Relaxed structures from a DFT study of the reaction GeH4(g) → GeH3* + H* (dissociative adsorption) at facing atoms of two dimer rows (bare Si and bare Si) on clean Si(001)-2×1

They can include metastable forms and reference structures, such as a clean host or a free molecule. Learned potentials proposed many of the starting structures, and made any amorphous part.

A slab (GeH36Si112), relaxed in r2SCAN+rVV10 with the first 64 atoms held:
149
Lattice="15.3748 0 0 0 15.3748 0 0 0 25" pbc="T T F"
H 1.922 0.789 6
H 5.766 0.789 6
H 9.609 0.789 6
H 13.453 0.789 6
H 1.922 3.055 6
H 5.766 3.055 6
H 9.609 3.055 6
H 13.453 3.055 6
H 1.922 4.633 6
H 5.766 4.633 6
H 9.609 4.633 6
H 13.453 4.633 6
H 1.922 6.899 6
H 5.766 6.899 6
H 9.609 6.899 6
H 13.453 6.899 6
H 1.922 8.476 6
H 5.766 8.476 6
H 9.609 8.476 6
H 13.453 8.476 6
H 1.922 10.742 6
H 5.766 10.742 6
H 9.609 10.742 6
H 13.453 10.742 6
H 1.922 12.32 6
H 5.766 12.32 6
H 9.609 12.32 6
H 13.453 12.32 6
H 1.922 14.586 6
H 5.766 14.586 6
H 9.609 14.586 6
H 13.453 14.586 6
Si 1.922 1.922 6.968
Si 5.766 1.922 6.968
Si 9.609 1.922 6.968
Si 13.453 1.922 6.968
Si 1.922 5.766 6.968
Si 5.766 5.766 6.968
Si 9.609 5.766 6.968
Si 13.453 5.766 6.968
Si 1.922 9.609 6.968
Si 5.766 9.609 6.968
Si 9.609 9.609 6.968
Si 13.453 9.609 6.968
Si 1.922 13.453 6.968
Si 5.766 13.453 6.968
Si 9.609 13.453 6.968
Si 13.453 13.453 6.968
Si 0 1.922 8.327
Si 3.844 1.922 8.327
Si 7.687 1.922 8.327
Si 11.531 1.922 8.327
Si 0 5.766 8.327
Si 3.844 5.766 8.327
Si 7.687 5.766 8.327
Si 11.531 5.766 8.327
Si 0 9.609 8.327
Si 3.844 9.609 8.327
Si 7.687 9.609 8.327
Si 11.531 9.609 8.327
Si 0 13.453 8.327
Si 3.844 13.453 8.327
Si 7.687 13.453 8.327
Si 11.531 13.453 8.327
Si 3.879 0 9.694
Si 7.65 0 9.693
Si 11.572 0 9.676
Si 15.329 0 9.676
Si 3.89 3.844 9.674
Si 7.647 3.844 9.676
Si 11.568 3.843 9.693
Si 15.337 3.844 9.693
Si 3.879 7.687 9.692
Si 7.652 7.687 9.692
Si 11.576 7.687 9.672
Si 15.328 7.687 9.673
Si 3.89 11.531 9.674
Si 7.647 11.531 9.676
Si 11.568 11.532 9.693
Si 15.337 11.531 9.693
Si 1.904 0 10.942
Si 9.623 0 10.944
Si 1.939 3.841 10.937
Si 9.597 3.844 10.945
Si 1.902 7.687 10.938
Si 9.628 7.687 10.937
Si 1.939 11.533 10.937
Si 9.597 11.531 10.945
Si 13.451 0 11.128
Si 5.768 3.844 11.127
Si 13.452 7.687 11.125
Si 5.768 11.53 11.126
Si 5.765 0 11.158
Si 13.452 3.844 11.158
Si 5.764 7.687 11.153
Si 13.452 11.531 11.158
Si 1.922 1.923 12.269
Si 9.607 1.921 12.271
Si 1.918 5.763 12.262
Si 9.612 5.767 12.263
Si 1.917 9.611 12.262
Si 9.612 9.608 12.263
Si 1.922 13.452 12.27
Si 9.607 13.453 12.271
Si 5.769 5.756 12.548
Si 13.444 5.78 12.55
Si 5.768 9.619 12.548
Si 13.444 9.595 12.55
Si 5.766 1.936 12.551
Si 13.449 1.909 12.552
Si 5.767 13.439 12.551
Si 13.449 13.466 12.552
Si 0.105 1.81 13.803
Si 11.421 1.813 13.806
Si 3.738 2.037 13.803
Si 7.791 2.036 13.806
Si 3.736 5.652 13.792
Si 7.81 5.668 13.778
Si 0.101 5.877 13.798
Si 11.418 5.894 13.808
Si 0.101 9.497 13.799
Si 11.419 9.482 13.807
Si 3.736 9.724 13.793
Si 7.809 9.706 13.777
Si 3.739 13.339 13.803
Si 7.791 13.337 13.807
Si 0.104 13.564 13.803
Si 11.42 13.563 13.806
Si 2.866 0 14.534
Si 8.662 -0.001 14.539
Si 0.979 3.844 14.535
Si 10.551 3.856 14.526
Si 2.854 7.688 14.514
Si 0.979 11.529 14.535
Si 10.551 11.52 14.526
Si 8.616 7.687 14.673
Si 8.328 3.86 15.244
Si 8.327 11.513 15.245
Si 0.644 -0.001 15.259
Si 10.885 0.001 15.26
Si 3.205 3.849 15.261
Si 0.639 7.686 15.255
Si 10.927 7.688 15.315
Si 3.205 11.527 15.262
H 5.528 7.692 16.016
H 7.996 7.694 16.372
Ge 6.58 7.68 17.111
H 6.594 6.396 17.915
H 6.589 8.943 17.948
